Calculated properties

CuSc4MnSe8 in R3m by DFT (r2SCAN) → density 4.625 g/cm³, mean distance to the nearest neighbour 2.544 Å, lattice constant a 7.799 Å, lattice constant c 19.02 Å, mean distance from the Sc site to its first shell of neighbours 2.677 Å
Ti2Co4InAl in P4/mmm by DFT (r2SCAN) (remark: doubtful) → density 7.469 g/cm³, mean distance to the nearest neighbour 2.551 Å, lattice constant a 4.176 Å, lattice constant c 6.033 Å, mean distance from the In site to its 8 nearest neighbours 2.628 Å
Mn2ClI5 in Amm2 by r²SCAN+rVV10 → density 4.884 g/cm³, mean distance to the nearest neighbour 2.644 Å, lattice constant a 6.563 Å, lattice constant b 11.98 Å, lattice constant c 6.746 Å, mean distance from the Mn site to its first shell of neighbours 2.412 Å
SrMg5Se6 in C2/m by hybrid DFT (HSE06) → density 4.287 g/cm³, mean distance to the nearest neighbour 2.690 Å, lattice constant a 6.868 Å, lattice constant b 11.92 Å, lattice constant c 6.857 Å, β of the conventional cell 109.5 °
Zr4Mo7Ge6 in Im-3m by DFT (PBEsol) → density 8.543 g/cm³, mean distance to the nearest neighbour 2.664 Å, lattice constant a 8.303 Å, mean distance from the Mo site to its first shell of neighbours 2.610 Å
RuCu3Al6 in P3m1 by DFT (r2SCAN) → density 5.078 g/cm³, mean distance to the nearest neighbour 2.474 Å, lattice constant a 4.123 Å, lattice constant c 10.08 Å, mean distance from the Ru site to its 11 nearest neighbours 2.601 Å
Zr2TiAg3 in P4/mmm by DFT (r2SCAN) → density 8.186 g/cm³, mean distance to the nearest neighbour 2.923 Å, lattice constant a 2.958 Å, lattice constant c 12.84 Å, mean distance from the Ag site to its first shell of neighbours 3.097 Å
Pb8Te3SeH8 in C2/m by DFT (PBEsol) → density 9.120 g/cm³, mean distance to the nearest neighbour 2.533 Å, lattice constant a 11.41 Å, lattice constant b 11.36 Å, lattice constant c 6.616 Å, β of the conventional cell 115.4 °
WIr2Co in Ama2 by DFT (r2SCAN) → density 19.03 g/cm³, mean distance to the nearest neighbour 2.623 Å, lattice constant a 4.329 Å, lattice constant b 9.394 Å, lattice constant c 5.383 Å, shortest distance from W to another atom 2.605 Å
Ba3SrAu2O in Cmme by DFT (PBEsol) → density 7.043 g/cm³, mean distance to the nearest neighbour 2.842 Å, lattice constant a 7.151 Å, lattice constant b 16.69 Å, lattice constant c 7.188 Å
Cu2GaAlSe4 in Aem2 by DFT (r2SCAN) → density 5.132 g/cm³, mean distance to the nearest neighbour 2.383 Å, lattice constant a 7.918 Å, lattice constant b 7.934 Å, lattice constant c 11.12 Å
K2FeSe2 in Ibam by DFT (r2SCAN) → density 3.346 g/cm³, mean distance to the nearest neighbour 2.806 Å, lattice constant a 7.066 Å, lattice constant b 13.23 Å, lattice constant c 6.199 Å, mean distance from the Fe site to its 4 nearest neighbours 2.475 Å
AuCuSO in R3m by DFT (PBEsol) → density 7.424 g/cm³, mean distance to the nearest neighbour 1.993 Å, lattice constant a 3.651 Å, lattice constant c 17.93 Å, mean distance from the Au site to its 3 nearest neighbours 2.311 Å
Hg3Zn3S2Se4 in Cm by hybrid DFT (HSE06) → density 6.501 g/cm³, mean distance to the nearest neighbour 2.457 Å, lattice constant a 15.33 Å, lattice constant b 4.128 Å, lattice constant c 9.868 Å, β of the conventional cell 105.5 °
La6C2SnSb in Fm-3m by DFT (r2SCAN) → density 6.467 g/cm³, mean distance to the nearest neighbour 2.818 Å, lattice constant a 10.41 Å, mean distance from the Sn site to its 12 nearest neighbours 3.680 Å
YNiAu4 in F-43m by DFT (r2SCAN) → density 13.76 g/cm³, mean distance to the nearest neighbour 2.861 Å, lattice constant a 7.672 Å, mean distance from the Ni site to its 16 nearest neighbours 3.215 Å
NpF3 in P6_3/m by DFT (PBEsol) → density 7.873 g/cm³, mean distance to the nearest neighbour 2.385 Å, lattice constant a 6.135 Å, lattice constant c 3.804 Å, mean distance from the F site to its 3 nearest neighbours 2.425 Å; vs experiment: NpF3 (P-3c1): density = 9.12 g/cm³ (298 K)
Ti2PSn in P6_3/mmc by DFT (r2SCAN) → density 5.656 g/cm³, mean distance to the nearest neighbour 2.534 Å, lattice constant a 3.497 Å, lattice constant c 13.61 Å, mean distance from the Sn site to its 6 nearest neighbours 2.900 Å
Ca2In in Cmcm by DFT (r2SCAN) → density 3.267 g/cm³, mean distance to the nearest neighbour 3.299 Å, lattice constant a 3.854 Å, lattice constant b 18.53 Å, lattice constant c 5.550 Å, shortest distance from In to another atom 3.298 Å
PtCo5Al6 in Cmmm by DFT (PBEsol) → density 7.639 g/cm³, mean distance to the nearest neighbour 2.441 Å, lattice constant a 4.051 Å, lattice constant b 12.15 Å, lattice constant c 5.755 Å, mean distance from the Pt site to its 8 nearest neighbours 2.545 Å
Ni4Ge in P-1 by DFT (PBEsol) → density 9.376 g/cm³, mean distance to the nearest neighbour 2.408 Å, lattice constant a 4.287 Å, lattice constant b 4.958 Å, lattice constant c 5.692 Å, mean distance from the Ni site to its 12 nearest neighbours 2.488 Å
TiCo6Al6 in Immm by DFT (r2SCAN) → density 5.557 g/cm³, mean distance to the nearest neighbour 2.486 Å, lattice constant a 4.838 Å, lattice constant b 8.337 Å, lattice constant c 8.348 Å, mean distance from the Co site to its 10 nearest neighbours 2.476 Å
Sc6ZrTiO2 in Cm by DFT (r2SCAN) → density 3.934 g/cm³, mean distance to the nearest neighbour 2.302 Å, lattice constant a 10.26 Å, lattice constant b 6.429 Å, lattice constant c 5.644 Å, β of the conventional cell 90.09 °
TiNb3Se8 in P-3m1 by r²SCAN+D3(BJ) → density 6.051 g/cm³, mean distance to the nearest neighbour 2.574 Å, lattice constant a 6.995 Å, lattice constant c 6.207 Å, mean distance from the Se site to its 3 nearest neighbours 2.586 Å